DFT results

## Fe2AlB2 (space group P4/mbm), (101) surface, 8.8 Å film
PBEsol results
surface energy γ: 2.77 J/m2

## hexagonal FeGe (10-11) surface (space group P6/mmm, #191), 10.6 Å film
HSE06 results
remark: doubtful: it includes the strain energy of another functional's geometry
surface energy γ: 1.81 J/m2

## HfAgZn (10-10) surface (space group P-62m, #189), 13.4 Å film
PBEsol results
surface energy γ: 1.82 J/m2

## U2Fe2Sn (space group P4/mbm), (100) surface, 7.2 Å film
PBEsol results
surface energy γ: 1.79 J/m2

## TiTaSi (100) surface (space group P4/nmm, #129), 10.7 Å film
r2SCAN results
surface energy γ: 2.50 J/m2

## SrCuNiP2 (space group I-4m2), (100) surface, 12.0 Å film
PBEsol results
surface energy γ: 1.13 J/m2

## ordered CdS0.25Se0.5Te0.25 (100) surface (space group I-42m, #121), 6.1 Å film
HISS results
remark: doubtful: it includes the strain energy of another functional's geometry
surface energy γ: 0.41 J/m2

## LaScC (010) surface (space group Pmmn, #59), 13.7 Å film
PET-OMat-S (machine-learned potential) results
surface energy γ: 0.58 J/m2

## LiCdPSe4 (100) surface (space group I-4, #82), 6.2 Å film
r²SCAN+D3(BJ) results
surface energy γ: 0.36 J/m2

## Al3AsSb2 (10-10) surface (space group P63mc, #186), 3.7 Å film
PBEsol results
surface energy γ: 0.52 J/m2

## LaInOSe2 (100) surface (space group P4/nmm, #129), 8.2 Å film
BLYP results
remark: doubtful: it includes the strain energy of another functional's geometry
surface energy γ: 0.28 J/m2

## HfTiNbSn (110) surface (space group P4mm, #99), 9.9 Å film
HSE06 results
remark: doubtful: it includes the strain energy of another functional's geometry
surface energy γ: 1.70 J/m2